DFT results

CaCo<sub>2</sub>N<sub>2</sub> in I4/mcm, #140 | DFT-HSE06 | theoretical band gap 0.0 eV
zinc-blende BP in F-43m | DFT-r2SCAN | electron effective mass 0.32 m_e [lab value: electron mass 0.67 m_e (zincblende, 300 K)]